Computed values

formula & symmetry & functional & remark & formation enthalpy [eV/atom] \\
\hline
CaScCuS3 & Cmcm & MACE-MPA-0 (machine-learned potential) & - & -1.58 \\
CaTiBr5 & C2/c & DFT (PBEsol) & - & -1.62 \\
KTlRuF6 & F-43m & DFT (r2SCAN) & - & -2.29 \\
SnAs2O7 & P6_3/m & hybrid DFT (HSE06) & - & -1.38 \\
SrAgTeCl & P4/nmm & DFT (r2SCAN) & - & -1.59 \\
CoIn2Si2 & C2/m & TM & doubtful: it includes the strain energy of another functional's geometry & -0.04 \\
KRhSe2 & R-3m & DFT (r2SCAN) & - & -0.87 \\
C16H11ITe & P1 & r2SCAN+D4 & - & 0.03 \\
Zr2CoPtCu2Sn2 & P-4m2 & MACE-MPA-0 (machine-learned potential) & - & -0.43 \\
Ni2CoAl4 & R-3m & DFT (r2SCAN) & - & -0.16 \\
LaNiRuGe2 & I-4m2 & DFT (PBEsol) & - & -0.66 \\
K4NiPdS4 & C2/m & DFT (LDA) & doubtful: it includes the strain energy of another functional's geometry & -1.00 \\
Mn2AlZn & P4/mmm & LAK & - & -0.15 \\
HgAlGaSe2Te2 & C2 & DFT (r2SCAN) & - & -0.56 \\
CrRh4CoAl2 & P4/mmm & DFT (r2SCAN) & - & -0.61 \\
YHf2Al4 & I4/mmm & hybrid DFT (HSE06) & doubtful: it includes the strain energy of another functional's geometry & -0.46 \\